DFT results

| compound | space group | system | method | remark | diffusion activation energy at constant vacancy concentration [eV] |
|---|---|---|---|---|---|
| titanium trialuminide | I4/mmm | zinc diffusion via vacancies, occupying the Al lattice site, associated with a missing Al atom | PBEsol on r²SCAN geometries | the same calculation in r2SCAN missed its lab check; an upper bound | 0.82 |
| NiAl | Pm-3m | Mo migration by the vacancy mechanism, on Al's site, paired with a vacancy of Al | optB86b-vdW on r²SCAN geometries | the same calculation in r2SCAN missed its lab check | 1.84 |